According to r2SCAN+rVV10, the band of the skeletal bend at CH bonded to two C and Ir (mixed with the antisymmetric Ir-C stretch of CH bonded to two C and Ir; the 2nd highest in wavenumber of 4 such; 2 modes per cell) at the reacting site after the step O-H* + Ir(MeCp)(chd) → O-Ir(chd)* + MeCpH (chd = 1,3-cyclohexadiene) on α-cristobalite SiO2(101) surface with 4.9 single silanol groups per nm² (1.6 nm² cell) (remark: such values missed their lab check in r2SCAN+rVV10; the product may have lower forms; less sure, as it couples to atoms that were held) has a harmonic vibrational frequency (intensity-weighted average) of 620 cm-1 and a harmonic frequency with H replaced by D of 572 cm-1.